Simulation summary

When Cu₂ZrSc₃ (P4/mmm, #123) is calculated with HSE06, the electronic density of states near the Fermi level (within about 0.2 eV) is 0.755 states/eV per atom, the G_VRH is 40.06 GPa, the isotropic Young's modulus in the Voigt–Reuss–Hill (VRH) scheme is 103.2 GPa, the C11 is 135.0 GPa, the C12 is 54.25 GPa and the C13 is 56.82 GPa. We ran HSE06 on fergusonite TaLuO₄ (C2/c, #15) and found that its calculated direct gap Eg,dir is 5.897 eV. When AlMo₂ (P3̄m1, #164) is calculated with HSE03, the electronic density of states near the Fermi level (within about 0.2 eV) is 0.405 states/eV per atom and the average Fermi velocity is 6.943 10⁵ m/s. When Be₃CdS₄ (R3m, #160) (at 0.5 GPa) is calculated with r2SCAN (remark: without LO-TO splitting), the maximum zone-center phonon frequency (no LO-TO splitting) is 650 cm-1. We ran PBEsol on B₂PAs (P4̄m2, #115) (remark: without LO-TO splitting) and found that its maximum zone-center phonon frequency (no LO-TO splitting) is 756 cm-1. We ran HSE12+SOC on CaRuGa2 (P4/mmm) and found that its calculated energy band gap is 0.00 eV. We ran HSE06 on LaIr (Cmcm) and found that its electronic density of states near the Fermi level (within about 0.2 eV) is 0.172 states/eV per atom and its average Fermi velocity is 2.920 10⁵ m/s. We ran HISS+SOC on AuK₂Br₂Cl₂ (Cmmm, #65) and found that its min. optical phonon freq. at Γ (imag. as negative) is 44.95 cm-1. When MgTaPt2 (P4/mmm) is calculated with r2SCAN, the electronic density of states near the Fermi level (within about 0.2 eV) is 0.348 states/eV per atom, the average Fermi velocity is 6.899 10⁵ m/s, the G_VRH is 93.82 GPa, the isotropic Young's modulus in the Voigt–Reuss–Hill (VRH) scheme is 240.0 GPa, the C11 is 336.3 GPa and the C12 is 90.12 GPa. When Li₂MgSiSe₄ (I4̄2m, #121) is calculated with r2SCAN (remark: without LO-TO splitting), the maximum zone-center phonon frequency (no LO-TO splitting) is 446 cm-1. We ran PBEsol on Cd₂KCsCl₄Br₂ (I4/mmm, #139) and found that its ΔEf is -1.44 eV per atom. When Cu₅Si (Cmmm, #65) is calculated with HSE06, the ΔEf is -0.04 eV per atom. When PtAgZn6 (P-6m2) is calculated with MS0, the atomic volume is 14.1 A^3/atom. When Rh₂TiHfBa₂As₄ (C222, #21) is calculated with PBEsol, the calculated energy band gap is 0.00 eV. When LuMg₂Sr (P4/mmm, #123) is calculated with HSE06 (remark: doubtful: it includes the strain energy of another functional's geometry), the ΔEf is -0.03 eV per atom. When ScZrSi₂Bi₂ (P4mm, #99) is calculated with r2SCAN, the atomic volume is 21.8 A^3/atom.